Simulation summary

rev-vdW-DF2//r2SCAN+rVV10 predicts that the reaction [C5H4N]* + MoF6 → F* + [C5H4N]MoF5* at a full inhibitor layer of pyridine (bound by pyridine → C5H4N* + ½ H2; 4.6 per nm²) on bare Mo(110) (1.54 nm² cell) (remark: not checked against measurements) has an energy change of reaction from isolated reactants to adsorbed products of -1.04 eV.
transition-state theory on r2SCAN+rVV10 predicts that TiBr4 adsorbed on a full inhibitor layer of (dimethylamino)trimethylsilane (bound by SiMe3(NMe2) + H* → SiC3H9* + C2H7N; 2.8 per nm²) on OH-terminated amorphous SiO2 (4.1 OH nm⁻²) (1.45 nm² surface unit cell, gas-phase pressure of 10 Pa) (remark: not checked against measurements; one patch of a glass that a learned potential made; the slab has a lower form; with estimated vibrations) has a log₁₀ of the equilibrium fractional surface coverage of the undissociated molecule at 400 °C, reactions excluded of -10.3.
rev-vdW-DF2//r2SCAN+rVV10 predicts that H2O adsorbed on a full inhibitor layer of methanesulfonic acid (bound by MeSO3H → CH3SO3* + ½ H2; 5.7 per nm²) on clean Ru(0001) (1.57 nm² of surface per supercell) (remark: r2SCAN+rVV10 missed its lab check on layers' densities and losses; the reference surface relaxed to a lower form) has a molecular adsorption energy (negative if bound) of -0.48 eV.
transition-state theory on rev-vdW-DF2//r2SCAN+rVV10 (no better than guessing on published processes) gives the initial uptake of bis(cyclopentadienyl)ruthenium with no inhibitor on bare ruthenium(0001) versus amorphous InGaZnO4, OH coverage 6.9 nm⁻² (precursor supplied at 10 Pa) (remark: this method missed its lab check on sticking probabilities; first steps on ideal surfaces, not a film's selectivity; one patch of a glass that a learned potential made; the slab has a lower form; this approach missed its lab check on selectivity; uptake on Ru(0001) may be too high) a log10 of the uptake selectivity for Ru(0001) over InGaZnO4 (ratio of rates) at 150 °C of 17.1, a log10 of the uptake selectivity for Ru(0001) over InGaZnO4 (ratio of rates) at 250 °C of 14.7 and a log10 of the uptake selectivity for Ru(0001) over InGaZnO4 (ratio of rates) at 350 °C of 13.1.
transition-state theory on optB88-vdW//r2SCAN+rVV10 gives H2 adsorbed on a full inhibitor layer of trimethoxy(phenyl)silane (bound by SiPh(OMe)3 → SiC9H13O3* + ½ H2; 1.3 per nm²) on clean W(110) (1.48 nm² surface unit cell, gas-phase pressure of 10 Pa) (remark: r2SCAN+rVV10 missed its lab check on layers' densities and losses; some of the layer's molecules broke further as it was packed) a log₁₀ of the equilibrium fractional surface coverage of the undissociated molecule at 250 °C, reactions excluded of -7.5.
transition-state theory on r2SCAN+rVV10 predicts that tricarbonyl(trimethylenemethane)ruthenium adsorbed on a full inhibitor layer of aniline (bound by aniline + OH* → C6H6N* + H2O; 3.3 per nm²) on hydroxylated hexagonal La2O3(0001), with 10.0 OH per nm² (1.20 nm² cell) (remark: not checked against measurements; the slab has a lower form; the surface has many forms, and lower ones may exist; with estimated vibrations) has an Arrhenius parameter Ea of molecular desorption at 250 °C of 0.59 eV, a log10(A_des / s⁻¹) for molecular desorption at 250 °C of 17.6, a log10 of the rate constant for non-dissociative desorption in s⁻¹ at 150 °C of 10.5, a log10 of the rate constant for non-dissociative desorption in s⁻¹ at 250 °C of 11.9 and a log10 of the rate constant for non-dissociative desorption in s⁻¹ at 350 °C of 12.8.
transition-state theory on r2SCAN+rVV10 gives the reaction Ru(EtCp)(NC4H4) → C11H12NRu* + H* (by C-H scission; Ru(EtCp)(NC4H4) = (ethylcyclopentadienyl)(pyrrolyl)ruthenium) on clean Co(0001) (0.84 nm² surface unit cell, gas-phase pressure of 10 Pa) (remark: this method missed its lab check on sticking probabilities; a higher saddle may lie on the way; assumes that the H is carried off; crowded by its periodic images; the adsorbed molecule has a nearly broken bond) a log10 of the net rate per site in s⁻¹ at 150 °C, ignoring competing reactions of -0.8, a log10 of the net rate per site in s⁻¹ at 250 °C, ignoring competing reactions of 1.9 and a log10 of the net rate per site in s⁻¹ at 350 °C, ignoring competing reactions of 3.5.
transition-state theory on optB88-vdW//r2SCAN+rVV10 gives the reaction HfCpCl3 → C5H4Cl3Hf* + H* (by C-H scission, with the H going to the surface's N; HfCpCl3 = trichloro(cyclopentadienyl)hafnium) on bare cubic TaN(100), distorted (1.54 nm² cell, gas at 10 Pa) (remark: r2SCAN+rVV10 missed its lab check on sticking probabilities; a structure isn't fully relaxed; its electronic state is in doubt; the ideal slab's distortion is peculiar to this cell; the product can fall back, so it assumes a further step that takes 1 s; with estimated vibrations) a log10 of the net rate per site in s⁻¹ at 150 °C, ignoring competing reactions of -7.4, a log10 of the net rate per site in s⁻¹ at 250 °C, ignoring competing reactions of -5.8, a log10 of the net rate per site in s⁻¹ at 350 °C, ignoring competing reactions of -4.8 and a log10 of the net rate per site in s⁻¹ at 450 °C, ignoring competing reactions of -4.0.